Computed values

clean (111) facet of Cu, reaction Hf(NMe2)4 → Hf(NMe2)3* + NMe2* (Hf(NMe2)4 = tetrakis(dimethylamido)hafnium) at a full inhibitor layer of iodoethane (bound by EtI → C2H5* + I*; 2.7 per nm²), surface cell area 1.48 nm² | r2SCAN+rVV10 (remark: not checked against measurements; the inhibitors move aside, over an unknown barrier) | ΔE, separated reactants → adsorbed products 0.13 eV
clean TiN(100), reaction triazole → C2H2N3* + H* (by N-H scission, with the H going to the surface's N; triazole = 1,2,4-triazole), surface cell area 1.16 nm² | r2SCAN+rVV10 (remark: not checked against measurements) | ΔE_r for forming the adsorbed products from the non-interacting reactants, with the surface annealed -1.38 eV
Ge(100)-(2×1) slab fully Cl-capped at the dimers, one Cl per dimer atom, etch step (*Ge)GeCl3 + Cl2(g) → *GeCl + GeCl4(g) (Cl2 breaking the last Ge-Ge back bond; once the site has reacted with 2 Cl2), 1.28 nm² supercell | ωB97M-V//r2SCAN+rVV10 (remark: not checked against measurements; includes the strain of a crowded layer) | E_rxn, isolated reactants to isolated products -3.00 eV
Si30C10O55H30 model of organosilicate glass (SiCOH) with a methyl-to-silicon ratio of 1:3, reaction Si-CH3 + HCl → Si-Cl + CH4 of one molecule with one Si-CH3 bond, scissile bond of 1.84 Å chosen to give a low-energy transition structure, attacked Si center bearing 3 O and 1 C, departing C bearing 3 H and 1 Si, angled 110°, 111° and 112° from that bond | rev-vdW-DF2 on r2SCAN+rVV10 geometries (remark: the same calculation in r2SCAN+rVV10 missed its lab check on reaction energies; the glass is a bond-switching model) | overall reaction energy from the separated molecule and glass to the reacted glass and gaseous by-product (negative if exothermic) -0.93 eV
amorphous SiO2 with 4.1 OH per nm², reaction O-H* + O-SiH2(NHtBu)* → (O)2SiH2* + tBuNH2 (later ligand exchange; following O-H* + SiH2(NHtBu)2 → O-SiH2(NHtBu)* + tBuNH2; the grafted Si is bonded to one O of the surface), 1.45 nm² cell | RPBE//r2SCAN+rVV10 (remark: not checked against measurements; may be largely strain; one patch of a glass that a learned potential made) | reaction energy ΔE_r to the isolated products -0.26 eV | ΔE_rxn (adsorbed products, before desorption) 0.37 eV | desorption energy of the volatile product -0.63 eV
beta-Si3N4 (0001) with 6.0 OH and 6.0 NH groups per nm², reaction O-H* + butanal → O-(butanal·H)*, surface cell area 1.50 nm² | HSE06-D3(BJ)//r2SCAN+rVV10 (remark: not checked against measurements; the slab has a lower form) | ΔE, separated reactants → adsorbed products -0.92 eV
MoO2Br2(ad) → MoOBr2(ad) + O(ad) on β-Mo2N(001) (Mo/N-terminated) | r2SCAN+rVV10//rev-vdW-DF2 (remark: this method puts whole depositions too far uphill) | reaction energy with each species adsorbed separately 1.44 eV
reaction Al(C2H5)2(Cp)* → Al(C2H5)2* + (Cp)* on Al/Rh-terminated RhAl(110) | RPBE//rev-vdW-DF2 (remark: this method puts whole depositions too far uphill) | reaction energy with each species adsorbed separately -0.19 eV
SiH2I* dissociation to SiHI* + H* at the (110) surface of molybdenum | optB88-vdW//rev-vdW-DF2 (remark: not checked against measurements) | reaction energy with each species adsorbed separately -0.44 eV
reaction Ni(tmeda)(C2H5)Cl* → Ni(tmeda)(C2H4)Cl* + H* on Al/Ni-terminated NiAl(110), tmeda: tetramethylethylenediamine | rev-vdW-DF2 (remark: this method puts whole depositions too far uphill; a bond is so stretched that an adsorbate may be little more than its pieces) | reaction energy with each species adsorbed separately -0.36 eV
BO(ad) → B(ad) + O(ad) on PtSi(011) (Si termination, b < a < c) | optB88-vdW//rev-vdW-DF2 (remark: not checked against measurements; the surface itself rearranges) | reaction energy with each species adsorbed separately 1.65 eV
CH2OH* dissociation into CH2* and OH* on the Al/Co-terminated CoAl(110) surface | optB88-vdW//rev-vdW-DF2 (remark: not checked against measurements) | reaction energy with each species adsorbed separately -0.90 eV